DFT results

Crystal & System & Theory & Remark & Shortest H-Rh distance (adsorbate H, surface Rh) [Å] & r(C–H) within the adsorbate [Å] & r(C–Si) within the adsorbate [Å] & Longest intra-adsorbate Si-H bond length [Å] \\
\hline
SiH3CH3 adsorbed on Si-terminated MnP-type RhSi(011) (axes b < a < c) precovered with 10.1 F per nm² & 1.58 nm² cell & rev-vdW-DF2 & the surface itself rearranges; the layer rearranges into a lower form than its reference; the layer has a lower arrangement that the search missed; may include a further rebuilding of the surface & 1.86 & 1.10 & 1.86 & 1.59 \\